## (111) facet of In2O3 in the bixbyite structure, hydroxylated to 3.4 bridging OH per nm², In atom (in C2H6InO3; bonded to 2 C, and to 2 O of the surface) of the adsorbed product of the step O-InMe2* + O3 → O-InMe(CH2-OOOH)* (earlier: InMe3 binds at O-H and loses Me as CH4), areal coverage of 0.56 per square nanometer
PBEsol ΔSCF on r²SCAN+rVV10 geometries results
remark: its lab check passed, but had no case like this; the product may have lower forms
core-level In 3d5/2 binding-energy shift (relative to the substrate's own line): 0.99 eV

## bare InP(110), surface In atom (bonded to 3 P, and to C of the adsorbate; level with the adsorbate-free surface's top heavy atom) beside the adsorbed product of the step ZnEt2 → ZnEt* + Et*, coverage 0.68 per nm²
r²SCAN ΔSCF on r²SCAN+rVV10 geometries results
remark: its lab check passed, but had no case like this; the product may have lower forms
core-level In 3d5/2 binding-energy shift (relative to the substrate's own line): -0.33 eV
initial-state part of the In 3d5/2 shift (relative to the substrate's own line): -0.59 eV
final-state (screening) part of the In 3d5/2 shift (relative to the substrate's own line): 0.26 eV